First-principles data

Calculations on In₆IrCa in P4/mmm with r²SCAN yield an unscreened plasma frequency of 5.07 eV, a Fermi velocity vF (rms) of 8.62 ×10⁵ m/s, a product of resistivity and mean free path of 17.1 ×10⁻¹⁶ Ω m², a smallest intraband plasma frequency of 5.02 eV, a maximum Drude plasma frequency of 5.09 eV and a ρλ product along the best axis of 16.3 ×10⁻¹⁶ Ω m².

Calculations on Ga₅Zn₂Mg₅ in C2/m with r²SCAN yield an unscreened plasma frequency of 6.52 eV, a Fermi velocity vF (rms) of 9.42 ×10⁵ m/s, a product of resistivity and mean free path of 11.7 ×10⁻¹⁶ Ω m², a smallest intraband plasma frequency of 6.31 eV, a maximum Drude plasma frequency of 6.83 eV and a ρλ product along the best axis of 10.8 ×10⁻¹⁶ Ω m².